Computed values

Q: What does DD-RSH-CAM give for interstitial Mo in HfO2 [Pca21]?
A: The shortest Mo–O separation, defect charge +6 is 1.79 Å, the shortest Mo–O separation, defect charge +5 is 1.83 Å, the shortest Mo–O separation, defect charge +4 is 1.93 Å, the shortest Mo–O separation, defect charge +3 is 1.99 Å, the shortest Mo–O separation, defect charge +2 is 2.02 Å and the shortest Mo–O separation, defect charge +1 is 2.06 Å.

Task: estimate the DD-RSH-CAM result for a molybdenum dopant on an yttrium site in trigonal yttrium oxyfluoride.
Answer: shortest Mo–O separation, defect charge -3 2.10 Å, off-center displacement of Mo (charge state -3) 1.05 Å, shortest Mo–O separation, defect charge -4 2.13 Å, off-center displacement of Mo (charge state -4) 0.99 Å, shortest Mo–O separation, defect charge -5 2.11 Å and off-center displacement of Mo (charge state -5) 0.66 Å

Task: estimate the HSE06 result for a molybdenum dopant on a titanium site in tetragonal lead titanate [P4mm, tetragonal].
Answer: shortest Mo–O separation, defect charge +2 1.71 Å, off-center displacement of Mo (charge state +2) 0.15 Å, shortest Mo–O separation, defect charge +1 1.71 Å, off-center displacement of Mo (charge state +1) 0.08 Å, shortest Mo–O separation, defect charge 0 1.83 Å and off-center displacement of Mo (charge state 0) 0.17 Å

Q: What does DD-RSH-CAM give for a molybdenum dopant on a tantalum site in B-tantalum pentoxide?
A: The shortest Mo–O separation, defect charge -2 is 1.99 Å, the off-center displacement of Mo (charge state -2) is 0.12 Å, the shortest Mo–O separation, defect charge -3 is 2.01 Å and the off-center displacement of Mo (charge state -3) is 0.24 Å.

Q: What does HSE06 give for Mo on Si's site in Si2ON2 [Cmc21]?
A: The shortest Mo–O separation, defect charge -1 is 1.96 Å, the off-center displacement of Mo (charge state -1) is 0.37 Å, the shortest Mo–O separation, defect charge -2 is 1.89 Å, the off-center displacement of Mo (charge state -2) is 0.53 Å, the shortest Mo–O separation, defect charge -3 is 1.70 Å and the off-center displacement of Mo (charge state -3) is 0.81 Å.

Task: estimate the r2SCAN result for a molybdenum interstitial in LiNbO3-type lithium tantalate (remark: the guest may have taken a host atom's site).
Answer: shortest Mo–O separation, defect charge +6 1.82 Å, shortest Mo–O separation, defect charge +5 1.82 Å, shortest Mo–O separation, defect charge +4 1.95 Å, shortest Mo–O separation, defect charge +3 2.09 Å and shortest Mo–O separation, defect charge +2 2.13 Å

Q: What does HSE06 give for a molybdenum dopant on a magnesium site in normal spinel magnesium aluminate?
A: The shortest Mo–O separation, defect charge +1 is 1.98 Å, the off-center displacement of Mo (charge state +1) is 0.01 Å, the shortest Mo–O separation, defect charge 0 is 2.02 Å, the off-center displacement of Mo (charge state 0) is 0.20 Å, the shortest Mo–O separation, defect charge -1 is 2.07 Å and the off-center displacement of Mo (charge state -1) is 0.18 Å.

Q: What does DD-RSH-CAM give for a molybdenum interstitial in sapphire (alumina)?
A: The shortest Mo–O separation, defect charge +6 is 1.73 Å, the shortest Mo–O separation, defect charge +2 is 2.07 Å, the shortest Mo–O separation, defect charge +1 is 2.11 Å, the shortest Mo–O separation, defect charge 0 is 2.17 Å, the shortest Mo–O separation, defect charge -2 is 2.16 Å and the shortest Mo–O separation, defect charge -4 is 2.16 Å.